Simulation summary

PET-OMAD-S (machine-learned potential) predicts that half-Heusler HfIrBi (F-43m) has an average volume per atom of 21.7 Å³ per atom.